DFT results

Formula	Space group	Case	Theory	Result
Tl2VO4 (thallium vanadium oxide)	P-3m1, #164	-	r2SCAN+U	heat of formation -1.7 eV/atom
Ru2HfSi	Fm-3m	temperature: 900, bands: hse06, carriers: holes, doping: 19	strained cells' stresses (r2SCAN)	longitudinal elastic constant c_l (input to AMSET) 409 GPa
GeInSe3	P-31m, #162	-	rev-vdW-DF2	average volume per atom 26 A^3/atom
Na2YO2F	P-3m1	temperature: 300	r²SCAN	largest eigenvalue of κ_lat (r2SCAN, phonon BTE, T = 300 K) 8.09 W/mK; lattice contribution to the thermal conductivity at 300 K (directional average, single isotope per element, r2SCAN + BTE) 6.29 W/mK; Γ_4ph/Γ_total of heat-carrying phonons at 300 K (r2SCAN, BTE) 18.0 %; thermal-conductivity-weighted median phonon mean free path at 300 K from r2SCAN BTE calculations 12.9 nm; κ_ph,a (300 K, r2SCAN BTE) 8.09 W/mK; κ_lat,b (300 K, BTE, r2SCAN) 8.09 W/mK
Ag2NOF7	P1	-	r2SCAN+rVV10	average volume per atom 13 A^3/atom
Cu2Be13Te14 (copper beryllium telluride)	R3m, #160	-	r2SCAN+rVV10	heat of formation -0.4 eV/atom
NORe3	R-3m, #166	-	r²SCAN	K_0 133 GPa
Sr4Be6AlSi (strontium beryllium aluminum silicide)	P-6m2, #187	-	r2SCAN+rVV10	average volume per atom 22 A^3/atom
SiB4CP4	R3m	(11-20) surface	r²SCAN	work function Φ 5.3 eV
Mg2CdZnS4 (magnesium cadmium zinc sulfide)	I-42m, #121	-	TASK	computed difference between the minimum direct gap and the fundamental gap with the TASK functional 0.00 eV
Cs4Ta2S11 (cesium tantalum sulfide)	Pca2_1, #29	-	r2SCAN+rVV10	average volume per atom 30 A^3/atom
B2BeN4Si	Pmn2_1, #31	-	HSE06	computed electronic band gap 6.1 eV
Ni5Al6O14 (nickel aluminum oxide)	P-1, #2	-	HSE06	computed electronic band gap 4.6 eV
MnGa2SnN4 (manganese gallium tin nitride)	I-42m, #121	-	HSE06	average volume per atom 13 A^3/atom
SrZn2Sb2 (strontium zinc antimonide)	Pnma, #62	temperature: 300, bands: hse06, carriers: holes, doping: 19	perturbation theory (r2SCAN)	ε_∞ used in AMSET 15.4
TlGeTaO5	Pna21	temperature: 300	PBEsol	relative contribution of four-phonon processes to the scattering of heat-carrying modes at 300 K, from the Boltzmann transport equation with the PBEsol functional 17.3 %; MFP above which phonons contribute half of κ_L at 300 K from the Boltzmann transport equation with PBEsol 1.0 nm